DFT results

## SrCa5Nb2O8 (space group I4/mmm, tetragonal)
r²SCAN results
enthalpy of mixing ΔH_mix from the Pm-3m end members Ca3NbO4 and Sr3NbO4: 11.91 meV per atom